Calculated properties

Crystal  Case  Method  Remark  Log10 of the rate of crossing the barrier in s⁻¹ (from the gas at 1 Torr, per free site, 25 °C)  Log10 of the rate of crossing the barrier in s⁻¹ (from the gas at 1 Torr, per free site, 250 °C)  Log10 of the rate of crossing the barrier in s⁻¹ (from the gas at 1 Torr, per free site, 600 °C)  Log10 of the rate constant of crossing the barrier in s⁻¹ (from the adsorbed state, 25 °C)  Log10 of the rate constant of crossing the barrier in s⁻¹ (from the adsorbed state, 250 °C)
Cl-terminated Si0.5Ge0.5(100)-(2×1) with one Cl per dimer atom  etch step (*Ge)(*Si)GeCl2 + HCl(g) → (*Si)GeCl3 + *GeH (HCl breaking the Ge-Ge back bond; once the site has reacted with 1 HCl), at the Ge that starts bonded to Cl at 2.17, Cl at 2.18, Si at 2.41 and Ge at 2.45 Å, whose 2.45 Å bond breaks, 1.22 nm² cell  transition-state theory on HSE06-D3(BJ)//r²SCAN+rVV10 with a ωB97M-V cluster correction  r2SCAN+rVV10 missed its lab check on barriers; includes the strain of a crowded layer; one random arrangement of the alloy  -31.2  -16.7  -8.9  -25.1  -9.6